With ωB97M-V//ωB97X-D3(BJ), we obtain for the gas-phase dissociative electron attachment e⁻ + Hf(MeCp) → Hf + MeCp⁻ (remark: not checked against measurements; an atom's spin-orbit lowering may be too small) a thermochemical threshold energy at 0 K of 2.54 eV. With r2SCAN-D4//ωB97X-D3(BJ), we obtain for the gas-phase dissociative ionization e⁻ + ZnHMe → ZnMe⁺ + H + 2 e⁻ (remark: not checked against measurements) a thermochemical threshold energy at 0 K of 10.75 eV. With r2SCAN-D4//ωB97X-D3(BJ), we obtain for the reaction BH2(OH2)(g) + e⁻ → BH(OH2)(g) + H⁻(g) (remark: not checked against measurements; a structure keeps a stray imaginary mode; the neutral has a lower form) a thermochemical threshold energy at 0 K of 3.38 eV. Calculations on the gas-phase EI fragmentation SeCl2 + e⁻ → [SeCl]⁺ + Cl + 2e⁻ with CCSD(T)//ωB97X-D3(BJ) (remark: not checked against measurements) yield a thermochemical threshold energy at 0 K of 11.76 eV. Calculations on the gas-phase dissociative ionization e⁻ + InMe(NH3) → In(NH3)⁺ + CH3 + 2 e⁻ with CCSD(T)//ωB97X-D3(BJ) (remark: not checked against measurements) yield a thermochemical threshold energy at 0 K of 7.19 eV. With ωB97M-V//ωB97X-D3(BJ), we obtain for O atom elimination upon electron attachment to isolated FSO3H yielding HOSFO⁻ as fragments held weakly together (parent molecule: fluorosulfonic acid) (remark: not checked against measurements) a thermochemical threshold energy at 0 K of 2.20 eV. With r2SCAN-D4//ωB97X-D3(BJ), we obtain for the gas-phase ion-pair formation e⁻ + MnMe(CO)4 → Mn(CO)4⁺ + CH3⁻ + e⁻ (remark: not checked against measurements; a ground state's spin is unsure) a thermochemical threshold energy at 0 K of 10.10 eV. Calculations on gas-phase negative ion formation via e⁻ + Ge(O)H → GeH⁻ + O with B2GP-PLYP-D3(BJ)//ωB97X-D3(BJ) (remark: not checked against measurements) yield a thermochemical threshold energy at 0 K of 3.38 eV.